Simulation summary

PBE run on SnSSe, 2D sheet finished: lattice constant a = 3.783 Å, mean distance to the nearest neighbour = 2.656 Å, height between the outermost atoms = 3.074 Å